Computed values

r²SCAN+rVV10 run on Cs3Sc6O4N4 in No. 11 finished: volume per atom = 25.3 A^3/atom